Computed values

Compound	Space group	Functional	Lattice thermal conductivity at 300 K by Slack's formula [W/(m K)]	lab value
O4SiTi	Cmmm	Slack's formula on r²SCAN's elastic constants	59.8	-
CoO9S3Sr2	P-1	Slack's formula on r²SCAN+U's elastic constants	1.0	-
BaMnO6Te	P312	Slack's formula on r²SCAN's elastic constants	5.31	-
MgCN2	R-3m	Slack's formula on r²SCAN's elastic constants	2.5	-
In4Sb3P	P-43m	Slack's formula on r²SCAN+rVV10's elastic constants	3.0	-
Ge3Mg2O8	C2/m	Slack's formula on r²SCAN's elastic constants	4.92	-
Be2MgTe3	Cmc21	Slack's formula on r²SCAN's elastic constants	3.3	-
AlKO8Si3	P-1	Slack's formula on r²SCAN's elastic constants	1.9	thermal conductivity 2.6 W/(m K) (microcline, bulk mineral average, from water-saturated powder, needle probe)